Calculated properties

We ran r2SCAN on interstitial P in alpha-Al2O3 [R-3c] (charge -1) and found that its separation between phosphorus and its 4th closest neighboring aluminum atom is 2.21 Å and its P–Al stretching force constant for the 4th nearest Al atom is 10.5 eV/Å².